DFT results

1. cesium telluride Cs2Te3 (space group Cmc2_1), uniaxial strain ∥ [100]: +2%, transverse dimensions constant: HSE06@PBE calculated band-gap energy 1.09 eV